Within harmonic transition-state theory on RPBE//rev-vdW-DF2, Al(CH2CHCH2)I* → AlI* + CH2CHCH2* on Al/Co-terminated CoAl(110) (remark: an earlier saddle may be higher) is found to have a log10 of the forward rate constant in s⁻¹ at 200 °C of 11.9, a log10 of the forward rate constant in s⁻¹ at 300 °C of 12.1, a log10 of the forward rate constant in s⁻¹ at 400 °C of 12.3 and a log10 of the backward rate constant in site⁻¹ s⁻¹ at 300 °C and unit coverages of 8.3.

Within harmonic transition-state theory on RPBE//rev-vdW-DF2, the fragmentation of adsorbed Co(CH2CHCH2)(CO)2 into Co(CH2CHCH2)(CO) and CO adspecies on Si-terminated CoSi2(111) (remark: no saddle, as the path falls straight to the products) is found to have a log10 of the forward rate constant in s⁻¹ at 200 °C of 10.3, a log10 of the forward rate constant in s⁻¹ at 300 °C of 10.8, a log10 of the forward rate constant in s⁻¹ at 400 °C of 11.1 and a log10 of the backward rate constant in site⁻¹ s⁻¹ at 300 °C and unit coverages of 0.2.

Within r2SCAN meta-GGA, CInZr2 MAX phase (r2SCAN structure) is found to have a G/A (ballistic) across (0001) of 0.134 ×10¹⁵ S/m², a G/A (ballistic) across (10-10) of 0.420 ×10¹⁵ S/m², a G/A (ballistic) across (11-20) of 0.398 ×10¹⁵ S/m² and a G/A (ballistic) across (10-11) of 0.414 ×10¹⁵ S/m².

Within HSE06 on r²SCAN geometries, an In atom (bonded to 6 O; 3.21 Å from the defect) at interstitial H (charge -1; as H on metal; nearest metals In at 1.8 Å, In at 2.6 Å, In at 3.2 Å, In at 3.4 Å and Ga at 3.4 Å) in amorphous mixed oxide of indium, gallium and zinc in the atomic proportions 1:2:1 (remark: such values missed their lab check, which had only other elements; a learned potential made the glass; usually not the lowest form at this charge; the sign means little, as η is near 1) is found to have a quadrupole coupling constant C_Q of ¹¹⁵In of 195 MHz.